Calculated properties

Crystal	Space group	System	Method	Specific surface energy [J/m²]
Mg2Cd3Te5	I-4m2	(100) surface, 4.6 Å film	r²SCAN	0.27